First-principles data

Pb5CdTe6 (lead cadmium telluride) (space group C2/m, #12) was studied in PW91, where its theoretical electronic band gap equals 0.63 eV.